Simulation summary

At the optB88-vdW//rev-vdW-DF2 level, loss of one H from adsorbed SiHOC(CH3)(CHC(CH3)(O)) to adsorbed SiOC(CH3)(CHC(CH3)(O)) plus adsorbed H on Sc/Si-terminated ScSi(010) in the c < a < b setting (remark: the same calculation in rev-vdW-DF2 missed its lab check; the barrier may be too low, as DFT didn't follow the whole path) shows a transition-state energy relative to the adsorbed reactant of 0.82 eV.
According to ωB97M-V/SMD//B3LYP-D4, Si–N bond cleavage by aqueous OH⁻ in the silicon nitride cluster model Si(NH2)3-NH2 (6 further explicit waters, etchant at 1 mol/L, associative path) (remark: this method missed its lab check) has a reactant complex (RC) electronic energy relative to infinitely separated reactants of -41.7 kJ/mol, an Eel(TS1, Si-O formation) − Eel(separated reactants) of -7.4 kJ/mol, an electronic energy ΔE of the first intermediate (an adduct) with the separated reactants as zero of -46.1 kJ/mol, an Eel(TS2, H transfer) − Eel(separated reactants) of -32.4 kJ/mol, an electronic energy of the addition intermediate Int2 relative to the separated-reactant asymptote of -65.8 kJ/mol and an electronic energy of adduct INT3 minus the sum of the electronic energies of the isolated reactants of -67.4 kJ/mol.
At the B3LYP-D4/C-PCM level, the first intermediate in the aqueous cleavage of the B-O bond of B(OH)2-OSi(OH)3 (a cluster model of borosilicate glass) by HF (4 further explicit waters, etchant at 1 mol/L, associative path; at this point: adduct) shows a length of the B–O bond to the leaving group of 1.464 Å, an interatomic distance between B and F in the new bond of 1.441 Å and an entering group–reaction centre–leaving group bond angle of 106 deg.
At the DFT-LDA level, a parallel bilayer of H-WTe2 on HfS2 in AbC CaC stacking (sites lettered from the bottom, anions in capitals, strained to a common lattice) (remark: not checked against measurements; rough, as the gap is nearly or fully closed) shows an energy relative to AbC AbA stacking of 84.57 meV per unit cell, an interlayer spacing d (between the facing atomic planes) of 3.709 Å and an electrostatic potential jump from the vacuum below to the vacuum above of 504.6 mV.
At the HSE06 on r²SCAN+rVV10 geometries level, wurtzite AlN with Li on 4.17% of the cation sites and Si on 8.33% of the cation sites (stress-free, one quasi-random Al42Si4Li2N48 cell) (remark: this method missed its lab check) shows a calculated bandgap (counting any defect levels) of 4.67 eV.
According to r²SCAN+rVV10, a (0001) slab in vacuum with 6 cation layers cleaved from bulk wurtzite GaN (space group P6_3mc) (2×2 cell, with 1 × (F⁻ added on the positive face and H⁺ added on the negative face) per 35 Å² cell) (remark: not checked against measurements; the relaxation didn't fully converge; unsure, as the film's gap is nearly or fully closed in r2SCAN+rVV10; without spin, though a triplet is lower in r2SCAN+rVV10; includes the effect of the field from its faces' net charge; it may have no barrier to the lower form; only metastable) has a surface excess energy per unit area relative to the parent crystal and gaseous HF at 0 K, averaged over both sides of 2.256 J/m², an energy relative to bulk wurtzite (P63mc) and isolated HF at 0 K of 412.3 meV per cation, a HF uptake energy of the bare film, normalised to the number of charge pairs placed on its faces (negative if favourable) of -5.482 eV and a relative energy (vs. this slab's lowest-energy structure found) of 60 meV per cation.
According to PBEsol on HSE06 geometries, the Y(Al)–Hf(Al) center in AlN (charge 0, spin 1/2, about C1 symmetry, nucleus: Al with 4 N at 1.85 to 1.92 Å, 3.07 Å from the atom with the most spin) has a ²⁷Al nuclear quadrupole coupling constant (NQCC) of 3.77 MHz and a spin-up minus spin-down electron count in the atom's Voronoi cell of 0.092 electrons.
According to r²SCAN with semicore states, an In atom (bonded to 6 O at 2.07 to 2.26 Å) in In2O3 in the amorphous state (defect-free, quenched sample 6) (remark: such values missed their lab check, which had only other elements; a learned potential made the glass) has a QCC C_Q for In-115 of -218 MHz.
At the optB88-vdW//rev-vdW-DF2 level, CH3F* on Al/Cu-terminated η2-CuAl(001), Miller indices in the b < c < a setting (remark: the same calculation in rev-vdW-DF2 missed its lab check) shows an adsorption energy E_ads (negative = bound) of -0.43 eV and an E_form (ref. CH4(g), HF(g), H2(g)) of 0.65 eV.
At the PBEsol on r²SCAN geometries level, an Zn atom occupying an Nb site in amorphous Ni60Nb40 (mean over sites) (remark: not checked against measurements; a learned potential made the glass; only 2 sites gave a value) shows a substitutional formation energy referenced to bulk Zn and bulk Nb of 0.25 eV.
At the PBEsol on r²SCAN geometries level, vacancy-mediated migration of silicon in cubic AuAl2 (Fm-3m) (on Al's site, paired with a vacancy of Al) (remark: the same calculation in r2SCAN missed its lab check) shows an activation energy for diffusion with a frozen-in vacancy concentration of 0.97 eV.
At the ωB97X-D3(BJ) level, the gas-phase protolysis Ta(CH3O)Cl4 + CH3OH → Ta(CH3O)2Cl3 + HCl shows a length of the newly formed Ta–O bond in the first product of 1.87 Å, a Mayer bond order of the new Ta-O bond in the first product of 1.21, a q_Hirshfeld(Ta) in product 1 of 0.69 e, an interatomic distance R(H-Cl) of the newly created bond in the second product of 1.28 Å and a MBO(H–Cl) for the new bond in the second product of 0.99.
At the r²SCAN+rVV10 level, single Sc atom on suspended single-layer GaSe with one V_Se in the top face (where it lands from below) shows an electrons lost by Sc according to Bader charge analysis of 1.54 e, a Hirshfeld-partitioned spin magnetization on Sc of 0.28 Bohr magnetons, a total magnetization of 1 Bohr magnetons, a r_min(Sc–Se) of 2.53 Å and a r_min(Sc–Ga) of 2.57 Å.
According to HSE06 hybrid DFT, the Mg(Hf)–F(O) center in monoclinic HfO2 (charge 0, spin 1/2, on the O site with 3 Hf at a mean 2.08 Å, about C1 symmetry, nucleus: Hf with 7 O at 2.04 to 2.23 Å, 2.23 Å from the atom with the most spin) (remark: this charge is never the stable one; the isotropic part lacks core polarization) has a principal component of A(¹⁷⁷Hf) with the smallest absolute value of -15.7 MHz, an intermediate-magnitude principal value of the ¹⁷⁷Hf hyperfine tensor of -16.4 MHz and a ¹⁷⁷Hf HFC principal value Aii (greatest in magnitude) of -17.9 MHz.
According to RPBE//r²SCAN+rVV10, HBr/hexagonal La2O3(0001) at 7.5 HBr nm⁻², from the clean surface (1.20 nm² cell) (remark: a rebuilt layer, which a real surface needn't reach) has a surface-modification-induced change in vacuum level relative to the electrostatic potential at the slab center of 1.18 eV.
At the DFT (PBEsol) level, polar orthorhombic (Pca21) HfO2 with Sn on 6.25% of the cation sites ((111) film at 0% biaxial strain, one quasi-random Hf30Sn2O64 cell, uniform polarization reversal through the tetragonal structure) (remark: the same calculation in r2SCAN+rVV10 missed its lab check; real films switch at far lower fields) shows an intrinsic coercive field for forward switching, from the steepest slope of the energy path of 20.8 MV/cm and an intrinsic coercive field from max. dE/dP along the path, backward switching of 19.6 MV/cm.
According to r²SCAN+rVV10, the band of the bend of NH bonded to two Si (the lower in wavenumber of 2 such; 3 modes per cell) at the reacting site before the step N-H* + HfI4 → N-HfI3* + HI on β-Si3N4(0001) with 6.0 NH2/nm² and 6.0 NH/nm² (1.5 nm² cell) (remark: such values missed their lab check in r2SCAN+rVV10) has a lowest harmonic frequency in the band of 775 cm⁻¹ and a maximum harmonic wavenumber among the band's modes of 786 cm⁻¹.
According to RPBE ΔSCF on r²SCAN+rVV10 geometries, a C atom (in C2H5Al; bonded to 3 H and C) of reacted AlEt3 (split into C2H5Al (on Pt) and 2 × C2H5 (on Pt)) on bare Pt(111) (coverage 0.94 per nm²) (remark: not checked against measurements; other products may be lower; a charge-transfer final state, so the main line may lie higher) has a core-level C 1s binding-energy shift (relative to C bonded to 3 H and C in gaseous AlEt3, after adding the adsorbate-free surface's work function) of -0.34 eV.
According to PBEsol on HSE06 geometries, the S(O)–N(O) center in beta-Ga2O3 (charge 0, spin 1/2, on the O site with 3 Ga at a mean 1.91 Å and the O site with 3 Ga at a mean 1.87 Å, about C1 symmetry, nucleus: Ga with 3 O at 1.84 to 1.87 Å and 1 N at 1.89 Å, 1.89 Å from the atom with the most spin) (remark: this charge is never the stable one; the isotropic part lacks core polarization) has a ⁶⁹Ga isotropic hyperfine coupling of -106 MHz and a dipolar hyperfine coupling T(⁶⁹Ga) (A∥ = A_iso + 2T) of 2.79 MHz.
At the PW6B95-D3(BJ)//ωB97X-D3(BJ) level, the oxidative addition reaction RuH2(PF3)3 + Si2H6 → RuH2(SiH3)2(PF3)3 in the gas phase (remark: the same calculation in ωB97M-V missed its lab check on activation energies) shows an activation enthalpy at 298 K relative to the separated reactants on the singlet surface of -24.7 kJ/mol.
According to RPBE ΔSCF on r²SCAN+rVV10 geometries, a C atom (bonded to 2 H, N and C; C-N 1.47 Å, C-C 1.52 Å; one of 2 alike) of intact adsorbed SiH2(NEt2)2 on O-precovered Ru(0001) (0.25 ML, hcp sites, 2×2) (coverage 0.57 per nm²) (remark: not checked against measurements; partly dissociated, with a bond stretched by over 18%; at best metastable, as a reacted form is lower; a bond of the surface opens) has a core-level C 1s binding-energy shift (relative to C bonded to 2 H, N and C in gaseous SiH2(NEt2)2, after adding the adsorbate-free surface's work function) of -0.57 eV.
According to r²SCAN+rVV10, a single Bi adatom on the Os(0001) surface (remark: this method missed its lab check on metal adatoms) has an adatom adsorption energy, E_ads = E(slab+atom) − E(slab) − E(atom) of -4.402 eV.
At the harmonic transition-state theory on RPBE//rev-vdW-DF2 level, the fragmentation of surface-bound Mo(C6H6)2(NH3) into surface-bound Mo(C6H6)(NH3) and C6H6 on the (001) face of beta-Mo2N terminated by molybdenum and nitrogen (remark: an adsorbate's ring lies on the surface, and has nearly left its metal; close to its periodic image, so may depend on the cell's size) shows a log10 of the reverse rate constant in s⁻¹ at 300 °C, per site at unit coverages of 3.2.
According to r²SCAN+rVV10, the reaction Si-OH + CH3OH → Si-OCH3 + H2O of one molecule with one Si-OH bond in amorphous SiO2 with one OH group to six Si (modelled as Si36O75H6) (at one 1.61 Å bond picked for a low transition state, with the attacked Si bonded to 4 O, and the leaving O to 1 H and 1 Si at an angle of 120° to the bond, at the transition state) (remark: the glass is a bond-switching model) has an imaginary frequency ν‡ with the rest of the glass network frozen of 833 cm⁻¹, a r(Si_attacked–O_leaving) of 1.93 Å, a Si–O distance (attacked atom to the molecule's O) of 1.74 Å, an O–H distance (O from the molecule, H the transferred atom) of 1.13 Å and an O···H distance (leaving atom to transferred atom) of 1.31 Å.